Computed values

Within r2SCAN, an O atom (bonded to 1 Ga and 2 Zn; to 2 Ga and 2 Zn without the defect; 2.87 Å from the defect) at an O vacancy (charge +2; the missing O was bonded to 1 In, 1 Ga and 1 Zn; nearest metals Ga at 2.2 Å, In at 2.3 Å, Zn at 2.3 Å, Zn at 2.7 Å and Zn at 3.2 Å) in a-InGaZnO4 cooled at a rate of 3 × 10¹² K/s (remark: not checked against measurements; a learned potential made the glass; without the cell's charged background, about 0.2 eV higher per unit of positive charge; with the core hole its sign may differ) is found to have an O 1s binding energy shift in the initial-state approximation, relative to the O mean in the pristine film of -0.07 eV and an initial-state contribution to the O 1s binding energy shift, referenced to the same atom with no defect present of -0.06 eV.